Computed values

A molybdenum-on-aluminum substitution in B20 PtAl (sublattice concentration 1/16) was studied in PBEsol+DMFT, where its largest local d moment surviving at long times in the paramagnet equals 0.749 μB and its highest instantaneous on-site magnetic moment of the d electrons equals 1.938 μB.